PET-OMat-S (machine-learned potential) gives B3 C1 Nb3 Ta1 (Cm) a bulk modulus of 276 GPa.